At the the Wannier-Mott model (on r²SCAN's masses and permittivity) level, Hg(OH)F [R3m] shows an exciton binding energy in the hydrogenic Wannier model of 0.253 eV and an a_exc (Wannier-Mott) of 7.9 Å.
At the r²SCAN+rVV10 level, Zn(NH2)Cl [I2_12_12_1] shows an average volume per atom of 12.9 Å³/atom.
According to r²SCAN+rVV10 with independent particles and HSE06's gap, at long wavelengths, KBa2NbS4F2 [P-1] has an IPA birefringence Δn(0) in the static limit of 0.097 and a static refractive index in the independent-particle approximation of 2.04.
At the r2SCAN level, HfOF2 [R-3m] shows an average volume per atom of 15.8 Å³/atom.